Simulation summary

At the GW (G0W0@PBE) level, wurtzite AlN [P6_3mc] (-1.5% equibiaxial strain in (11-20)) shows a calculated band gap of 5.8 eV. When unstrained AlN (wurtzite, P63mc) is measured, the band gap is 6.1 eV (0 K).